Crystal; Symmetry; Case; Functional; Remark; Result
Pd2Ni2GeTi; P4mm; -; PET-OMat-S (machine-learned potential); -; "elastic stiffness coefficient c11 167.4 GPa; elastic stiffness coefficient c12 168.6 GPa; elastic stiffness coefficient c13 118.0 GPa; elastic stiffness coefficient c33 239.7 GPa; elastic stiffness coefficient c44 1.78 GPa"
Ga2NiCo4Ag; R-3m; -; SevenNet-l3i5 (machine-learned potential); -; "elastic stiffness coefficient c11 268.6 GPa; elastic stiffness coefficient c12 130.8 GPa; elastic stiffness coefficient c13 108.2 GPa; elastic stiffness coefficient c33 190.9 GPa; elastic stiffness coefficient c44 28.83 GPa"
MgNi3O4; Pm-3n; -; CHGNet 0.3.0 (machine-learned potential); -; "elastic stiffness coefficient c11 79.70 GPa; elastic stiffness coefficient c12 129.1 GPa; elastic stiffness coefficient c44 15.91 GPa"
NbMoCo; P3m1; -; MACE-MPA-0 (machine-learned potential); -; "elastic stiffness coefficient c11 240.6 GPa; elastic stiffness coefficient c12 223.0 GPa; elastic stiffness coefficient c13 133.1 GPa; elastic stiffness coefficient c33 298.1 GPa; elastic stiffness coefficient c44 4.57 GPa"
LuPd2Sb; Fm-3m; -; HSE06; doubtful: the cell is unstable against strain in DFT; "elastic stiffness coefficient c11 112.8 GPa; elastic stiffness coefficient c12 120.9 GPa; elastic stiffness coefficient c44 47.89 GPa"
ordered W0.125Mo0.875; Fm-3m; -; MACE-MPA-0 (machine-learned potential); doubtful: the cell is unstable against strain in DFT; "elastic stiffness coefficient c11 82.47 GPa; elastic stiffness coefficient c12 270.1 GPa; elastic stiffness coefficient c44 -60.88 GPa"
SbAl3N2P2; P3m1; -; PET-OMat-S (machine-learned potential); -; "elastic stiffness coefficient c11 137.5 GPa; elastic stiffness coefficient c12 89.06 GPa; elastic stiffness coefficient c13 37.46 GPa; elastic stiffness coefficient c33 183.2 GPa; elastic stiffness coefficient c44 0.11 GPa"
TaZrK2C6; Fm-3m; keeping the K2ZrTaO6 lattice; MACE-MPA-0 (machine-learned potential); -; "elastic stiffness coefficient c11 318.1 GPa; elastic stiffness coefficient c12 46.73 GPa; elastic stiffness coefficient c44 -2.22 GPa"
Au2Cu2AgNi3; R3m; -; MACE-MPA-0 (machine-learned potential); -; "elastic stiffness coefficient c11 218.5 GPa; elastic stiffness coefficient c12 118.4 GPa; elastic stiffness coefficient c13 83.47 GPa; elastic stiffness coefficient c33 243.3 GPa; elastic stiffness coefficient c44 12.43 GPa"
CaHg2Ge; Fm-3m; -; PBEsol; doubtful: the cell is unstable against strain in DFT; "elastic stiffness coefficient c11 51.99 GPa; elastic stiffness coefficient c12 57.82 GPa; elastic stiffness coefficient c44 18.25 GPa"
LiIBr2; R-3m; -; PET-OMat-S (machine-learned potential); -; "elastic stiffness coefficient c11 17.05 GPa; elastic stiffness coefficient c12 7.56 GPa; elastic stiffness coefficient c13 10.04 GPa; elastic stiffness coefficient c33 79.44 GPa; elastic stiffness coefficient c44 1.11 GPa"
AuBF5; P4/n; -; rVV10; doubtful: the cell is unstable against strain in DFT; "elastic stiffness coefficient c11 24.17 GPa; elastic stiffness coefficient c12 52.37 GPa; elastic stiffness coefficient c13 5.93 GPa; elastic stiffness coefficient c33 175.7 GPa; elastic stiffness coefficient c44 3.28 GPa"
TaSTe; F-43m; -; HSE06; doubtful: the cell is unstable against strain in DFT; "elastic stiffness coefficient c11 -35.64 GPa; elastic stiffness coefficient c12 92.90 GPa; elastic stiffness coefficient c44 -43.52 GPa"
CoRu2Si; F-43m; -; PBEsol; doubtful: the cell is unstable against strain in DFT; "elastic stiffness coefficient c11 186.0 GPa; elastic stiffness coefficient c12 296.7 GPa; elastic stiffness coefficient c44 52.56 GPa"
CuNi; Pm-3m; -; PET-OMat-S (machine-learned potential); doubtful: the cell is unstable against strain in DFT; "elastic stiffness coefficient c11 174.3 GPa; elastic stiffness coefficient c12 174.2 GPa; elastic stiffness coefficient c44 128.3 GPa"
iridium monosilicide; Pm-3m; keeping the CoSi lattice; r2SCAN; doubtful; elastic stiffness coefficient c11 363.6 GPa
Na2MgSiSe4; I-42m; keeping the MgAg2SiSe4 lattice; PET-OMat-S (machine-learned potential); -; "elastic stiffness coefficient c11 56.68 GPa; elastic stiffness coefficient c12 43.06 GPa; elastic stiffness coefficient c13 44.00 GPa; elastic stiffness coefficient c33 61.46 GPa; elastic stiffness coefficient c44 -6.02 GPa"
YClAt2; R3m; -; PET-MAD-S 1.6+D3(BJ) (machine-learned potential); -; "elastic stiffness coefficient c11 39.09 GPa; elastic stiffness coefficient c12 44.67 GPa; elastic stiffness coefficient c13 5.65 GPa; elastic stiffness coefficient c33 17.07 GPa; elastic stiffness coefficient c44 5.79 GPa"
Mg4Pt2PdAu; R-3m; -; EAM (force field); -; "elastic stiffness coefficient c11 204.0 GPa; elastic stiffness coefficient c12 97.08 GPa; elastic stiffness coefficient c13 66.38 GPa; elastic stiffness coefficient c33 235.7 GPa; elastic stiffness coefficient c44 23.99 GPa"
Fe3Ti; Pm-3m; -; MACE-MPA-0 (machine-learned potential); doubtful: the cell is unstable against strain in DFT; "elastic stiffness coefficient c11 90.54 GPa; elastic stiffness coefficient c12 154.2 GPa; elastic stiffness coefficient c44 90.14 GPa"
potassium hexabromopalladate; R-3; -; r2SCAN+D3(BJ); doubtful: the cell is unstable against strain in DFT; "elastic stiffness coefficient c11 21.84 GPa; elastic stiffness coefficient c12 21.84 GPa; elastic stiffness coefficient c13 14.50 GPa; elastic stiffness coefficient c33 30.49 GPa; elastic stiffness coefficient c44 2.96 GPa"
magnesium hexaboride; Pm-3m; -; PBEsol; doubtful: the cell is unstable against strain in DFT; "elastic stiffness coefficient c11 434.3 GPa; elastic stiffness coefficient c12 10.46 GPa; elastic stiffness coefficient c44 -19.54 GPa"
USn; P4/mmm; -; PET-OMat-S (machine-learned potential); doubtful: it relaxed to a cell whose proportions differ from the given one's by over 8%; "elastic stiffness coefficient c11 46.29 GPa; elastic stiffness coefficient c12 59.44 GPa; elastic stiffness coefficient c13 62.20 GPa; elastic stiffness coefficient c33 88.34 GPa; elastic stiffness coefficient c44 48.44 GPa"
V4CrNi3; P4/mmm; -; PET-OMat-S (machine-learned potential); -; "elastic stiffness coefficient c11 212.3 GPa; elastic stiffness coefficient c12 222.3 GPa; elastic stiffness coefficient c13 140.4 GPa; elastic stiffness coefficient c33 280.3 GPa; elastic stiffness coefficient c44 43.55 GPa"